First-principles data

| Compound | Space group | Case | Method | Remark | Result | expt. |
|---|---|---|---|---|---|---|
| P63/mmc GaS(0001) on P63/mmc MoSe2(0001) | - | - | r2SCAN+rVV10 | - | work of separation 0.249 J/m^2; shortest nearest-neighbor distance across the interface 3.54 Å; interface dipole potential -0.0343 eV | - |
| beryllium oxide (10-10)/sodium bromide (100) | - | - | r2SCAN+rVV10 | - | work of separation 0.692 J/m^2; shortest nearest-neighbor distance across the interface 2.35 Å; interface dipole potential 0.416 eV | - |
| monoclinic NiCuAl<sub>3</sub> | P2/m | - | r²SCAN | - | total magnetic moment per atom 0.00 μB/atom | - |
| P63/mmc Co(0001) on Fm-3m Cs2SnCl6(111) | - | - | r2SCAN+rVV10 with HSE06 band edges | this method failed a lab check: a barrier's change between two metals on one substrate | Schottky barrier height for electrons 0.270 eV; Schottky barrier height for holes 3.65 eV | - |
| HfTi2W | F-43m | - | r²SCAN | - | density 10.67 g/cm³; decomposition energy (negative if stable) 165 meV/atom; cohesion energy 5.83 eV per atom; Fermi-level density of states 1.30 per eV per atom | - |
| hexagonal BaC<sub>6</sub> | P6<sub>3</sub>/mmc | partner: Mg(0001) | r²SCAN | - | work of adhesion at the interface with Mg(0001) calculated with the r2SCAN functional 0.87 J/m^2 | - |
| gallium nitride/aluminum nitride heterojunction on Al<sub>0.5</sub>Ga<sub>0.5</sub>N(0001) | - | - | HSE06 + SOC | this method failed a lab check: barrier for holes | VBO (first layer relative to the second layer) 0.682 eV | the interface of AlN with GaN (hexagonal): valence band offset = 0.6 eV (GaN's edge is the higher, film, GaN grown on AlN, photoemission) |
| cadmium bromide (0001) [4H polytype] on a bismuth selenide (0001) substrate | - | - | r2SCAN+rVV10 with HSE06 band edges | - | VBO (film relative to the substrate) -2.06 eV; CBO (film relative to the substrate) 1.61 eV | - |